First-principles data

Sb2Te3 on MoTeS | r²SCAN+rVV10 with HSE06 band edges (remark: this method failed a lab check: barrier for holes) | valence band offset of the bottom layer with respect to the top layer: -0.967 eV
MgCl2 on WSe2 | r²SCAN+rVV10 with HSE06 band edges (remark: this method failed a lab check: barrier for holes) | valence band offset of the bottom layer with respect to the top layer: 3.98 eV